Simulation summary

rev-vdW-DF2 run on SiO2(101) (α-cristobalite, 4.9 single silanols/nm²), band of the O-H stretch of weakly hydrogen-bonded OH bonded to Si (the higher in wavenumber of 2 such; 2 modes per cell) at the reacting site before the step O-SiMe3* + AlCl3 → O-AlCl2* + SiMe3Cl (earlier: SiMe3(NMe2) binds at O-H and loses NMe2 as HNMe2), 1.6 nm² surface cell finished: bond length averaged over the stretching bonds = 0.977 angstrom
rev-vdW-DF2 run on (NH2 + H)/Si(100)-(2×1) with one pair on every dimer and all pairs oriented alike along the row, band of the Si-N stretch of NH2 bonded to Hf and Si (one mode per cell) at the reacting site after the step N-H* + Hf(NEtMe)4 → N-Hf(NEtMe)3* + HNEtMe, 1.2 nm² surface cell (remark: the product may have lower forms) finished: bond length averaged over the stretching bonds = 1.812 angstrom
rev-vdW-DF2 run on pristine m-HfO2(-111) surface, band of the symmetric N-C stretch of CH3 bonded to N (the lower in wavenumber of 2 such; one mode per cell) at the reacting site after the step SiMe2(NMe2)2 → SiMe2(NMe2)* + NMe2*, 1.3 nm² surface cell (remark: the product may have lower forms) finished: bond length averaged over the stretching bonds = 1.482 angstrom